Ba3PtPd4Au4 (C2/m), 1 + 1 superlattice; r2SCAN; avg. distance from Pd to its 6 NNs: 2.831 Å; avg. distance from Au to its 6 NNs: 2.822 Å